[the study of doping limits (r2SCAN, against HSE06's band edges)] monoclinic Na₈SrZnW₂N₈ [C2]: n-type doping limit below the CBM = 0.85 eV